Simulation summary

Crystal & Symmetry & Method & Remark & Result \\
\hline
Ca5Pd4Pt & P4/mmm, #123 & DFT-r2SCAN & - & unscreened intraband plasma energy 4.11 eV; unscreened plasma energy (minimum over polarisation directions) 3.90 eV; lowest bulk plasmon energy 9.89 eV; plasmonic quality factor −ε_1/ε_2 at 633 nm 1.4; solar absorptance at zero transmittance 31 %; luminous transmittance T_lum for a 10 nm thin film 46 % \\
AgAl11O17 & Cmcm, #63 & DFT-r2SCAN & - & electron effective mass 0.74 mₑ \\
Zr5Ni4P4 & I4/m, #87 & DFT-r2SCAN & - & imaginary part of the interband dielectric function at 0.5 eV 60; imaginary part of the interband dielectric function at 0.75 eV 45; imaginary part of the interband dielectric function at 1 eV 30; imaginary part of the interband dielectric function at 1.25 eV 23; imaginary part of the interband dielectric function at 1.5 eV 21; imaginary part of the interband dielectric function at 2 eV 18 \\
Y2Nb3Ge4 & Pnma, #62 & DFT-r2SCAN & metallic, and in good metals electrons carry most of the heat & ratio of bulk to shear moduli (K/G) 1.49; longitudinal speed of sound 5.91 km/s; S-wave velocity V_S 3.52 km/s; average elastic wave velocity v_m 3.90 km/s; Debye temperature 436 K; minimum phonon thermal conductivity 1.0 W/m-K \\
C8H16N4O5 & P21, #4 & r2SCAN+rVV10 & - & electron effective mass at 10° from the normal to the ab plane 10 mₑ; electron effective mass along b 14 mₑ; electron effective mass at 10° from the a axis 26 mₑ \\
C17H19ClN2Ti & P-1 & r2SCAN+rVV10 & - & energy above hull (E_hull) 161 meV per atom; E_coh per atom 4.95 eV per atom; ρ 1.46 g/cm^3 \\
Na3Sr2PaSe6 & C2/m, #12 & r2SCAN+rVV10 & - & m_e* (DOS) 24 mₑ; conduction-band effective DOS at 300 K 3e+21 per cm³; energy offset of the second conduction band from the first 0.14 eV; hole mass 1.6 mₑ; effective hole mass for density of states calculations 4.0 mₑ; valence-band effective DOS at 300 K 2e+20 per cm³ \\
C8H12Br2O & P-1 & r2SCAN+rVV10 shifted to the HSE06 gap & - & long-wavelength limit of the optical refractive index n_∞ 1.72; electronic dielectric constant 2.94; real refractive index (589 nm) 1.74; long-wavelength refractive-index anisotropy 0.128; birefringence (λ = 589 nm) 0.138; Abbe number V_d 50 \\